Calculated properties

[HSE06 on r2SCAN geometries] hexagonal CSi [P6_3mc], substitutional V on the Si site at a pure-edge threading dislocation (b = a), polytype 4H, 1/3⟨11-20⟩(1-100) slip system, ξ = [0001], minimum-energy core among those found, linear defect density of 1 per 10.1 Å (remark: the same calculation in r2SCAN missed its lab check in Si; may not be converged with the cell's size; a better reconstructed core would probably bind less): dislocation binding energy with the Fermi level at the middle of the band gap, positive if attractive, defect charge 0 in the bulk and -1 at the dislocation core = 2.44 eV, binding energy to the dislocation in charge state +1 (positive = attractive) = 2.31 eV, binding energy to the dislocation in charge state 0 (positive = attractive) = 2.30 eV, binding energy to the dislocation in charge state -1 (positive = attractive) = 2.82 eV
[RPBE//r2SCAN+rVV10] (010)-oriented NiSi (Pnma axes, b shortest) with 0.9 oxygen atoms per square nanometer adsorbed on its previously bare surface, removal of one surface atom as SiO(g), 1.13 nm^2 surface supercell (remark: not checked against measurements; a rebuilt layer, which a real surface needn't reach; an upper bound; the starting surface has a lower form): E_removal (easiest site found, any ligands from the surface) = 3.11 eV
[HSE06 on r2SCAN geometries] amorphous oxide of Ga and Zn in the atomic ratio 1:1, O atom (bonded to 4 Zn; 3.50 Å from the defect) at interstitial H (charge -1; as a hydroxyl; nearest metals Zn at 2.6 Å, Ga at 2.6 Å, Zn at 2.7 Å, Zn at 2.8 Å and Ga at 2.9 Å) (remark: such values missed their lab check; a learned potential made the glass; metals trap two of the electrons): ¹⁷O NMR quadrupolar coupling parameter C_Q = -0.74 MHz
[DFT-HSE06] baddeleyite-type HfO2, defect pair of substitutional F on the O site and substitutional Sc on the Hf site, most stable geometry for each charge state (remark: the supercell may bias an open shell's anisotropy; not checked against measurements): thermodynamic transition level ε(0/-1) relative to the valence band maximum at a hydrostatic volumetric strain of -1.5% = 5.724 eV, thermodynamic transition level ε(0/-1) relative to the valence band maximum at a hydrostatic volumetric strain of +1.5% = 5.634 eV, (0/-1) charge transition level above the VBM at -2% biaxial strain in the (001) plane = 5.785 eV, (0/-1) charge transition level above the VBM at +2% biaxial strain in the (001) plane = 5.576 eV, Fermi level above EV at which the stable charge state changes between 0 and -1, at -1% strain under uniaxial stress along [100] = 5.732 eV, Fermi level above EV at which the stable charge state changes between 0 and -1, at +1% strain under uniaxial stress along [100] = 5.609 eV
[RPBE] Pd diffusion along the Σ7 (21-30)[0001] symmetric tilt grain boundary in hcp Ru (remark: the same calculation in r2SCAN missed its lab check): relative energy of substitutional Pd, referenced to the most stable Pd state there = 0.00 eV, E(Pd_Ru + V_Ru pair) − E(most stable Pd state there) = 1.08 eV, ΔE of the Pd interstitial or interstitialcy vs. the most stable Pd configuration there = 1.24 eV
[harmonic transition-state theory on optB88-vdW//rev-vdW-DF2] reaction Ti(CH3CH(CH3)O)4* + H* → Ti(CH3CH(CH3)O)3* + CH3CH(CH3)OH* on Si-terminated C54-TiSi2(111) (remark: the same calculation in rev-vdW-DF2 missed its lab check on barriers; the saddle is only one stage's, and another may be higher; DFT didn't follow the whole path): common logarithm of the rate constant of the forward reaction in s⁻¹ per site, at 200 °C and unit coverages = -5.8, common logarithm of the rate constant of the forward reaction in s⁻¹ per site, at 300 °C and unit coverages = -2.5, common logarithm of the rate constant of the forward reaction in s⁻¹ per site, at 400 °C and unit coverages = -0.1
[PBEsol ΔSCF on r2SCAN+rVV10 geometries] amorphous Al2O3 with 7.2 OH groups/nm², O atom (bonded to C and Si, and to Al of the surface) of intact adsorbed SiPh(OMe)3, adsorbed at a surface density of 0.45 × 10¹⁴ per cm² (remark: its lab check passed, but had no case like this; one small patch, and a learned potential made the glass; the surface is metastable, as it has a lower form): O 1s core-level binding energy (CLBE, from the surface's pre-adsorption vacuum level, aligned to one measured peak) = 538.77 eV, O 1s CLS relative to the substrate component = 2.73 eV
[r2SCAN ΔSCF on r2SCAN+rVV10 geometries] a-SiO2 carrying 2.1 trimethylsilyloxy groups and 2.1 OH per square nanometre, Br atom (bonded to Hf; Br-Hf 2.50 Å; one of 2 alike) of intact adsorbed HfBr4, adsorbed at a surface density of 0.69 × 10¹⁴ per cm² (remark: not checked against measurements; one small patch, and a learned potential made the glass; the surface is metastable, as it has a lower form): Br 3d5/2 binding energy minus that of Br bonded to Hf in gaseous HfBr4 = -2.42 eV, Br 3d5/2 CLS in the initial-state approximation, relative to Br bonded to Hf in isolated HfBr4 molecules = -1.62 eV, final-state contribution to the Br 3d5/2 core-level shift relative to Br bonded to Hf in gas-phase HfBr4 = -0.80 eV
[RPBE on r2SCAN+rVV10 geometries] ferroelectric orthorhombic (Pca2_1) ZrO2(001) sandwiched between RhAl(110) electrodes under short-circuit conditions, thickness 8 cation planes, CsCl-structured RhAl strained in plane to the ferroelectric, atomically sharp interfaces, monodomain, polarization with respect to the cubic fluorite phase (remark: the same calculation in HSE06 missed its lab check): φBn at the interface where P points from the film into the electrode = 1.84 eV
[DFT-HSE06] zircon (O4SiZr), substitutional N on the O site, charge +2, spin 1/2, about C1 symmetry, nucleus: N with 1 O at 1.40 Å, 1 Si at 1.83 Å and 1 Zr at 2.21 Å, part of the defect and with the most spin (remark: a lower, rearranged state exists): isotropic part of the nitrogen-14 hyperfine tensor = 38.9 MHz, dipolar hyperfine coupling T of ¹⁴N (A∥ = A_iso + 2T) = 42.3 MHz, ¹⁴N nuclear quadrupole coupling constant = -6.53 MHz, quadrupole asymmetry parameter = 0.62, ∫(ρ↑ − ρ↓) dV over the atom's Voronoi cell = 0.802 electrons, Ns↑ − Ns↓ in the atom's PAW sphere = 0.024 electrons
[DFT-r2SCAN] non-crystalline Ga2O3, O atom (bonded to 3 Ga; 3.25 Å from the defect) at an O vacancy with one H 2.3 Å away (charge -1; as H on metal; the missing O was bonded to 3 Ga; the metals nearest to the vacant site are Ga at 1.0 Å, Ga at 1.7 Å, Ga at 3.0 Å, Ga at 3.5 Å and Ga at 3.6 Å) (remark: not checked against measurements; a learned potential made the glass; metals trap two of the electrons; includes a lasting rearrangement of the glass; without the cell's charged background, about 0.2 eV higher per unit of positive charge; with the core hole its sign may differ): initial-state chemical shift of the O 1s binding energy from its mean in the defect-free film = 0.08 eV, initial-state contribution to the O 1s binding energy shift, referenced to the same atom with no defect present = 0.10 eV
[r2SCAN+rVV10] hydroxylated monoclinic ZrO2(-111), with 4.5 bridging OH per nm², surface Zr atom (bonded to 6 O; 1.2 Å below the adsorbate-free surface's top heavy atom) beside the adsorbed product of the step O-H* + (O)2Zr(C5H5)(NMe2)* → (O)3Zr(C5H5)* + HNMe2 (earlier: ZrCp(NMe2)3 binds at O-H and loses NMe2 as HNMe2, then the grafted group loses NMe2 as HNMe2 to another O-H), coverage 0.75 per nm² (remark: the product may have lower forms): shortest Zr–O bond length = 2.03 Å, d_max(Zr–O) = 2.32 Å